Calculated properties

TiTaAl (P63/mmc) by HSE06 hybrid DFT → formation energy -0.4 eV/atom
cesium hexafluoroiodate(V) (CsIF6) (No. 166) by GGA-PBEsol → volume 20 Å³/atom
Mg3O2Se (No. 36) by HSE06 hybrid DFT (remark: doubtful: it includes the strain energy of another functional's geometry) → formation energy -2.3 eV/atom
O6ScY3 (No. 148) by r2SCAN meta-GGA → volume 14 Å³/atom
Al2As5BGa2 (No. 160), +1% isotropic strain within the (10-10) plane by GGA-PBEsol → lowest optical phonon at the zone centre (negative if imaginary) 44.15 cm⁻¹
CaGe4O9 (No. 5) by GGA-PBEsol (remark: doubtful) → hole mass (harmonic mean over directions) 3.900 m_e
Ag10InSn (C2/m), -1.5% biaxial strain in the (001) plane by PET-OMat-S (machine-learned potential) → lowest optical phonon at the zone centre (negative if imaginary) 55.71 cm⁻¹
VCu3 (Pm-3m) by r²SCAN+rVV10 → theoretical band gap 0.0 eV
ordered ZrIn0.5Ga0.5 (No. 123) by r²SCAN-L → volume 20 Å³/atom
IrRuY (No. 74), +1.5% isotropic strain within the (001) plane by r2SCAN meta-GGA → density of states within about 0.2 eV of the Fermi level 0.915 states/eV per atom, energy relative to the unstrained cell 5.045 meV/atom, mean in-plane stress, positive in tension 3.099 GPa
ordered As2Se1.5Te1.5 (No. 8), ε_biax = -3% in the (100) plane, all other strains zero by GW (G0W0 from r²SCAN) → theoretical smallest direct gap 0.647 eV
ordered AlAs0.5Sb0.5 (No. 115), uniaxial [110] strain of -0.5% by PBEsol+D3(BJ) → energy relative to the unstrained cell 0.131 meV/atom, uniaxial stress, positive in tension -0.301 GPa
CaCu2GeTe4 (No. 121), -0.8% isotropic strain within the (100) plane by DFT-LDA → volume 29 Å³/atom
gallium(II) oxide (GaO) (No. 71), +1.5% isotropic strain within the (001) plane by GGA-PBEsol → energy relative to the unstrained cell 3.691 meV/atom, mean in-plane stress, positive in tension 3.469 GPa
BrRbSe3 (No. 160) by DFT-LDA → formation energy -0.4 eV/atom
HfO3Zn (No. 148) by GGA-PBEsol → shear modulus (Hill average) 39.80 GPa, Young's modulus (Hill average) 110.7 GPa, elastic constant C11 298.6 GPa, elastic constant C12 167.6 GPa, elastic constant C13 101.2 GPa, elastic constant C33 222.4 GPa